First-principles data

K2MnTe2 (Ibam)
functional: r²SCAN
strain at the best simple match to Fe(001): 23.4 %